Calculated properties

thermal ALD of TiSi on Si-terminated TiSi(210) (axes b < c < a) from TiCpCl3, then Si2H6, doses: 10 Pa for 2 s then 100 Pa for 10 s, with 5 s purges; a mean-field microkinetic model on optB88-vdW//rev-vdW-DF2 (worse than guessing on published processes) (remark: this model missed its lab check; the model has no sink for the precursor's carbon, so any that stays limits growth; some by-products' volatility is assumed; no growth of TiSi, with solid C favoured; that may be false, as this functional puts deposition too far uphill); net Si growth per cycle (400 °C) 0.029 atoms/nm²; net Ti growth per cycle (400 °C) 0.015 atoms/nm²
monoclinic zirconium dioxide, Li on the Zr site, charge -2, spin 1/2, about C1 symmetry, nucleus: Zr with 7 O at 2.05 to 2.25 Å, 2.23 Å from the atom with the most spin; r2SCAN on HSE06 geometries (remark: this charge is never the stable one; the isotropic part is numerically unsure by about 3 MHz; the isotropic part lacks core polarization; in a test radical the isotropic part was over 25% off the all-electron value); isotropic ⁹¹Zr hyperfine coupling a 10.8 MHz
zinc-blende Si$_{0.5}$Ge$_{0.5}$, C on the Si site paired with the H interstitial, ordered compound, not a random alloy, M$_{tot}$(q = +1) = 0 μB, M$_{tot}$(q = 0) = 1 μB; DD-r2SCAN (remark: the same atoms are lower as another defect; such values missed their lab check); relaxation energy (charge +1, from the geometry of charge 0) 0.12 eV; Huang Rhys factor (charge +1, from the geometry of charge 0) 5.8; effective phonon energy (charge +1, along the +1/0 configuration coordinate) 20 meV; relaxation energy (charge 0, from the geometry of charge +1) 0.09 eV; Huang Rhys factor (charge 0, from the geometry of charge +1) 5.2; effective phonon energy (charge 0, along the +1/0 configuration coordinate) 18 meV
CH$_3$O on Mo(321) with preadsorbed ethylbenzene (1.2 molecules/nm²), 1.67 nm² cell, PhEt: ethylbenzene; rev-vdW-DF2; shortest bond from adsorbate O to surface Mo 2.10 Å; C-H bond length within the adsorbate 1.10 Å; C-O bond length within the adsorbate 1.43 Å
gas-phase abstraction TiCpCl3 + SiCl3 → TiCpCl2 + SiCl4; ωB97X-D3(BJ); Ti-Cl distance (reacting bond in the first reactant) 2.21 Å; Ti-Cl Mayer bond order (reacting bond in the first reactant) 1.14; Hirshfeld charge on the Ti in the first reactant 0.35 e
rhodium metal (Fm$\bar{3}$m, #225), [221] tensile deformation with full transverse and shear relaxation; DFT (r2SCAN) (remark: past the first instability in r2SCAN); stiffness of the softest long-wavelength acoustic wave (at 8.8% tensile strain) 13.4 GPa
β-Si3N4(0001) with 6.0 NH2 and 6.0 NH per nm², band of the rock of NH2 bonded to Si (the higher in wavenumber of 2 such; 4 modes per cell) at the reacting site after the step N-MoF5* + N2H4 → N-MoF4(NHNH2)* + HF (earlier: MoF6 binds at N-H and loses F as HF; one surface proton had also moved), 1.5 nm² cell; r2SCAN+rVV10 (remark: not checked against measurements; the product may have lower forms); infrared intensity (per cell, field normal to the surface) 27 km/mol
amorphous In-Ga oxide (In:Ga = 1:5), Ga atom (bonded to 5 O; 3.14 Å from the defect) at interstitial H (charge +1; as a hydroxyl; nearest metals Ga at 2.4 Å, Ga at 2.6 Å, Ga at 2.7 Å, In at 2.8 Å and In at 2.9 Å); HSE06 on r2SCAN geometries (remark: such values missed their lab check; a learned potential made the glass); quadrupole coupling C_Q of ⁷¹Ga -10.1 MHz
amorphous oxide of In and Zn in the atomic ratio 1:2, Zn atom (bonded to 4 O; 3.30 Å from the defect) at interstitial H (charge +1; as a hydroxyl; nearest metals Zn at 2.4 Å, Zn at 2.5 Å, Zn at 2.6 Å, In at 2.7 Å and Zn at 3.0 Å); HSE06 on r2SCAN geometries (remark: such values missed their lab check; a learned potential made the glass; the sign means little, as η is near 1); quadrupole coupling C_Q of ⁶⁷Zn -17.9 MHz
ligand-exchange pathway from WH$_2$Cl$_3$ + SiH$_4$ to WH$_3$Cl$_2$ + SiH$_3$Cl in the gas phase; transition-state theory with Eckart tunneling on ωB97M-V//ωB97X-D3(BJ) (remark: not checked against measurements; a structure keeps a stray imaginary mode; strong spin-orbit coupling is left out); log10 of the rate constant in cm³ molecule⁻¹ s⁻¹ (100 °C, high-pressure limit) -22.4; log10 of the rate constant in cm³ molecule⁻¹ s⁻¹ (200 °C, high-pressure limit) -20.7; log10 of the rate constant in cm³ molecule⁻¹ s⁻¹ (300 °C, high-pressure limit) -19.5; log10 of the rate constant in cm³ molecule⁻¹ s⁻¹ (400 °C, high-pressure limit) -18.6
interstitial oxygen near the interface between amorphous HfO$_2$ and the underlying amorphous InGaZn$_4$O$_7$, 0.1 Å inside a-HfO$_2$ from interface 2, coordinated by 1 O (q = +2) or by 2 Hf and 1 In (q = -2); hybrid DFT (HSE06) (remark: one site in one model; shallow levels aren't counted; the defect moves or rebonds away from this site); stable charge with the Fermi level at the VBM of amorphous InGaZn4O7 2 e; stable charge with the Fermi level at the CBM of amorphous InGaZn4O7 -2 e
bilayer of WSiGeN4 (N-Ge-N-W-N-Si-N from the bottom) on MoSi2N4 in AbBcBbA BaAcAaB stacking, stacking listed bottom to top, anions in uppercase, layers strained to a common in-plane lattice constant; optB86b-vdW (remark: not checked against measurements); valence band maximum relative to the vacuum above -4.827 eV; conduction band minimum relative to the vacuum above -3.351 eV